First-principles data

Within DFT (PBE), NiPt$_2$Pd$_3$Si$_3$ (Amm2, orthorhombic) (remark: doubtful: it includes the strain energy of another functional's geometry) is found to have a mixing enthalpy with respect to Amm2 PtPdSi and Amm2 NiPdSi of -27.39 meV per atom.